Compound; System; Functional; Remark; ¹⁷O quadrupole coupling constant (C_Q) [MHz]
low-density a-InGaZnO4 model with ρ = 5.53 g·cm⁻³; "O atom (bonded to 3 Ga; 2.47 Å from the defect) at an O vacancy (charge 0; the missing O was bonded to 1 In, 1 Ga and 1 Zn; nearest metals Ga at 1.5 Å, Zn at 1.7 Å, In at 2.1 Å, Ga at 2.8 Å and Ga at 3.3 Å)"; LAK on r2SCAN geometries; "such values missed their lab check; a learned potential made the glass"; 5.14